First-principles data

Crystal; Space group; Case; Theory; Remark; Result
reaction AlH2(N(CH3)3)* → AlH2* + N(CH3)3* on D023-ZrAl3(110); -; -; non-spin-polarized r2SCAN+rVV10//rev-vdW-DF2 in VASP; "the same calculation in rev-vdW-DF2 missed its lab check; these minima needn't be the lowest"; "intrinsic forward barrier from the minimum immediately before the transition state 0.778 eV; reverse barrier from the local minimum just after the transition state 0.431 eV"
gaseous W(C8H10O2)(CO)3 (C8H10O2 has SMILES COc1cccc(OC)c1); -; from the crystal with space group Pnma, 8 formula units per primitive cell, hypothetical packing copied from the Cr analogue; rev-vdW-DF2; -; "dipole moment μ 7.06 D; d_avg(W–C) 2.244 Å"
a-ZrF₄; -; ligand transfer F* + AlCl(CH3)2 → Cl* + AlF(CH3)2, which hands Cl to a top Zr atom (originally bonded to 6 F), 1.39 nm² cell; r2SCAN+rVV10; "not checked against measurements; one site of one small amorphous model"; "ΔE_ads before reaction (negative if bound) -1.64 eV; energy change of reaction, separated reactants to products after desorption 0.04 eV; energy of the adsorbed product state with respect to the separated reactants -1.57 eV; desorption energy of the volatile product 1.61 eV"
a-InGaZnO (In:Ga:Zn = 1:1:2); -; "O atom (bonded to 1 In, 1 Ga and 2 Zn; 3.08 Å from the defect) at an O vacancy holding two H (charge 0; as two H on metals; the missing O was bonded to 2 In and 2 Zn; nearest metals Zn at 1.8 Å, In at 2.2 Å, In at 2.4 Å, Zn at 2.6 Å and Ga at 3.3 Å)"; HSE06 on r2SCAN geometries; "such values missed their lab check; a learned potential made the glass"; ¹⁷O C_Q -1.77 MHz
gaseous CoCp(C2Me2)(CO)⁺; -; doublet, cation of: (2-butyne)(carbonyl)(cyclopentadienyl)cobalt; ωB97X-D3(BJ); -; "Hirshfeld spin population on the 2-butyne ligand 0.02; Hirshfeld spin on the bound CO 0.01"
monoclinic hafnium(IV) oxide; -; Nb substitutional on Hf, charge 0, spin 1/2, about C1 symmetry, nucleus: Hf with 7 O at 2.05 to 2.24 Å, 3.4 Å from the atom with the most spin; r2SCAN on HSE06 geometries; -; spin-up minus spin-down electron count in the atom's Voronoi cell 0.008 electrons
amorphous In-Ga-Zn oxide (In:Ga:Zn = 5:1:6); -; "O atom (bonded to 3 In; 3.95 Å from the defect) at interstitial H (charge -1; as a hydroxyl; nearest metals Zn at 2.4 Å, Zn at 2.4 Å, In at 2.6 Å, In at 2.7 Å and Ga at 3.1 Å)"; r2SCAN; "such values missed their lab check; a learned potential made the glass; it may ionize in a larger cell; metals trap two of the electrons, and in HSE06 such forms are almost never as stable as charge +1"; "¹⁷O C_Q 4.91 MHz; asymmetry parameter of the nuclear quadrupole interaction 0.66"
Pmc21 MgZnO₂ doped with 1.3×10^21 cm^-3 Nb on Mg sites (6.25% substitution); -; ordered alloy, periodic array of neutral dopants, at the undoped r2SCAN lattice, no spin-orbit coupling; r2SCAN; not checked against measurements; "ratio of doped to pristine band group velocity at the Fermi level, with supercell folding corrected for 0.98; spectral weight retained by the unfolded band at EF 96 %; site-projected band weight on Nb (Fermi surface) 2.4 %; replaced-atom character of the undoped band at the Fermi surface 0.6 %"
bare Ta(110); -; Cl atom (bonded to Si, and to 3 Ta of the surface) of intact adsorbed SiMe3Cl, coverage 0.81 per nm²; RPBE ΔSCF on r2SCAN+rVV10 geometries; "its lab check passed, but had no case like this; at best metastable, as a reacted form is lower"; binding energy of the Cl 2p3/2 photoemission line (zero at the Fermi level, calibrated using one measured line) 200.89 eV
Si(111)-2×2 with adatoms plus rest atoms, clean; -; "Zr atom (in Cl3Zr; bonded to 3 Cl, and to 2 Si of the surface) of reacted ZrCl4 (split into Cl3Zr (on Si) and Cl (on Si)), coverage 0.65 per nm²"; HSE06 ΔSCF on r2SCAN+rVV10 geometries; "not checked against measurements; the real surface's full reconstruction is left out; other products may be lower; less sure, as electrons probably drifted into a level that the hole pulls down; less sure for a transition metal in a compound"; XPS chemical shift of Zr 3d5/2 vs. Zr bonded to 4 Cl in ZrCl₄(g) -3.79 eV
TiO₂-terminated tetragonal SrTiO₃ (001), originally clean, after adsorbing 2.5 HF per square nanometre; -; 1.21 nm² cell; r2SCAN+rVV10; "a rebuilt layer, which a real surface needn't reach; from a provisional projection"; "ICOHP_avg,before of retained Ti–O back bonds for surface Ti that ends up bonded to 2 added F -4.86 eV; mean ICOHP of the intact Ti–O back bonds after modification, for surface Ti bonded to 2 added F -4.87 eV"
monoclinic zirconium(IV) oxide; P2₁/c, monoclinic; defect pair of a missing O atom and a Ta substitutional on Zr, charge -3, on the O site with 3 Zr at 2.05 to 2.16 Å, atom: Zr with 6 O at 2.14 to 2.53 Å and 1 Ta at 2.77 Å, 1.9 Å from the defect; r2SCAN; -; "ground-state Bader charge of Zr 1.93 e; defect-induced change in the Bader charge on zirconium -0.73 e"